DFT results

compound; case; theory; remark; result
interstitial F in amorphous In-Ga-Zn oxide (In:Ga:Zn = 3:2:1); mean over sites; r2SCAN + transition-state theory; "a learned potential made the glass; not checked against measurements; a lower hop is often missed; one hop doesn't show how mobile it is"; "log10 of the lowest-barrier hop's rate per second (charge -1, F moves to another place, at 100 °C) 0.3; log10 of the lowest-barrier hop's rate per second (charge -1, F moves to another place, at 250 °C) 3.9; log10 of the lowest-barrier hop's rate per second (charge -1, F moves to another place, at 400 °C) 5.9"
single N2 molecule in an interstitial position in amorphous 1:3 In-Zn oxide; mean over sites beside voids; HSE06 + transition-state theory with r2SCAN prefactors; "a learned potential made the glass; not checked against measurements; a lower hop is often missed; one hop doesn't show how mobile it is"; "log10 of the lowest-barrier hop's rate per second (charge 0, N2 moves to another place, at 100 °C) -6.7; log10 of the lowest-barrier hop's rate per second (charge 0, N2 moves to another place, at 250 °C) -1.1; log10 of the lowest-barrier hop's rate per second (charge 0, N2 moves to another place, at 400 °C) 2.1"
hydrogen interstitial in low-density a-InGaZnO4 with a density of 5.53 g cm⁻³; mean over sites; r2SCAN + transition-state theory; "a learned potential made the glass; not checked against measurements; leaves out hops that are too fast for the theory, which lowers the mean"; log10 of the lowest-barrier hop's rate per second (charge +1, the proton moves to another O, at 400 °C) 7.9
O interstitial in 1:2:1 (In:Ga:Zn) amorphous In-Ga-Zn oxide; mean over sites; HSE06 (relaxed in HSE06) + transition-state theory with r2SCAN prefactors; "a learned potential made the glass; not checked against measurements; it may sooner change its charge at most sites; a lower hop is often missed"; "log10 of the lowest-barrier hop's rate per second (charge 0, the O-O bond passes to another pair of O, at 100 °C) -7.6; log10 of the lowest-barrier hop's rate per second (charge 0, the O-O bond passes to another pair of O, at 250 °C) -1.7; log10 of the lowest-barrier hop's rate per second (charge 0, the O-O bond passes to another pair of O, at 400 °C) 1.6"
chlorine-on-oxygen substitutional defect in amorphous indium-gallium-zinc oxide (In:Ga:Zn molar ratio of 4:2:3); mean over sites; HSE06 + transition-state theory with r2SCAN prefactors; "a learned potential made the glass; not checked against measurements; a lower hop is often missed; one hop doesn't show how mobile it is"; "log10 of the lowest-barrier hop's rate per second (charge +1, Cl moves to another place, at 100 °C) -8.5; log10 of the lowest-barrier hop's rate per second (charge +1, Cl moves to another place, at 250 °C) -2.5; log10 of the lowest-barrier hop's rate per second (charge +1, Cl moves to another place, at 400 °C) 0.8"
O interstitial in 3:1:2 (In:Ga:Zn) amorphous In-Ga-Zn oxide; mean over sites; HSE06 + transition-state theory with r2SCAN prefactors; "a learned potential made the glass; not checked against measurements; it may sooner change its charge at most sites; a lower hop is often missed"; "log10 of the lowest-barrier hop's rate per second (charge 0, the O-O bond passes to another pair of O, at 100 °C) -5.5; log10 of the lowest-barrier hop's rate per second (charge 0, the O-O bond passes to another pair of O, at 250 °C) -0.2; log10 of the lowest-barrier hop's rate per second (charge 0, the O-O bond passes to another pair of O, at 400 °C) 2.8"
O vacancy capturing one H in amorphous In-Ga-O (In:Ga = 1:1); mean over sites; DD-PBE0 + transition-state theory with r2SCAN prefactors; "a learned potential made the glass; not checked against measurements; in r2SCAN it would probably ionise first at some sites"; "log10 of the lowest-barrier hop's rate per second (charge +1, H moves among the metals, at 100 °C) -7.3; log10 of the lowest-barrier hop's rate per second (charge +1, H moves among the metals, at 250 °C) -1.4"
a-In-Sn-O (In:Sn = 5:1) containing an H_i defect; mean over sites; DD-PBE0 + transition-state theory with r2SCAN prefactors; "a learned potential made the glass; not checked against measurements"; "log10 of the lowest-barrier hop's rate per second (charge +1, the proton moves to another O, at 100 °C) 5.4; log10 of the lowest-barrier hop's rate per second (charge +1, the proton moves to another O, at 250 °C) 7.6; log10 of the lowest-barrier hop's rate per second (charge +1, the proton moves to another O, at 400 °C) 8.7"
O vacancy capturing one H in amorphous In-Si-O (In:Si = 14:1); mean over sites; DD-PBE0 + transition-state theory with r2SCAN prefactors; "a learned potential made the glass; not checked against measurements; in r2SCAN it would probably ionise first at some sites"; "log10 of the lowest-barrier hop's rate per second (charge +1, H moves among the metals, at 100 °C) -7.4; log10 of the lowest-barrier hop's rate per second (charge +1, H moves among the metals, at 250 °C) -1.6; log10 of the lowest-barrier hop's rate per second (charge +1, H moves among the metals, at 400 °C) 1.6"
F on O's site in amorphous In-Ga-Zn oxide (In:Ga:Zn = 2:1:1); mean over sites; r2SCAN + transition-state theory; "a learned potential made the glass; not checked against measurements; a lower hop is often missed; one hop doesn't show how mobile it is"; "log10 of the lowest-barrier hop's rate per second (charge +1, F moves to another place, at 100 °C) -10.6; log10 of the lowest-barrier hop's rate per second (charge +1, F moves to another place, at 250 °C) -3.7; log10 of the lowest-barrier hop's rate per second (charge +1, F moves to another place, at 400 °C) 0.1"
an interstitial O2 molecule in amorphous In-Ga-Zn oxide (In:Ga:Zn = 1:3:2); mean over sites beside voids; HSE06 (relaxed in HSE06) + transition-state theory with r2SCAN prefactors; "a learned potential made the glass; not checked against measurements; it may sooner change its charge at most sites; a lower hop is often missed; one hop doesn't show how mobile it is"; "log10 of the lowest-barrier hop's rate per second (charge 0, O2 moves to another place, at 100 °C) -12.5; log10 of the lowest-barrier hop's rate per second (charge 0, O2 moves to another place, at 250 °C) -5.4; log10 of the lowest-barrier hop's rate per second (charge 0, O2 moves to another place, at 400 °C) -1.5"
F interstitial in 2:3:1 (In:Ga:Zn) amorphous In-Ga-Zn oxide; mean over sites; HSE06 (relaxed in HSE06) + transition-state theory with r2SCAN prefactors; "a learned potential made the glass; not checked against measurements; a lower hop is often missed; one hop doesn't show how mobile it is"; "log10 of the lowest-barrier hop's rate per second (charge -1, F moves to another place, at 100 °C) -2.0; log10 of the lowest-barrier hop's rate per second (charge -1, F moves to another place, at 250 °C) 2.3; log10 of the lowest-barrier hop's rate per second (charge -1, F moves to another place, at 400 °C) 4.6"